Formula & Case & Theory & Remark & Harmonic wavenumber (intensity-weighted mean) [cm-1] \\
\hline
amorphous SiO$_2$ with 2.1 OSiMe3/nm² and 2.1 OH/nm² & band of the antisymmetric Si-C stretch of CH3 bonded to Si (mixed with the rock of CH3 bonded to Si; 5 modes per cell), 1.5 nm² cell & rev-vdW-DF2 & such values missed their lab check in r2SCAN+rVV10; one small patch, and a learned potential made the glass; less sure, as it couples to atoms that were held & 674 \\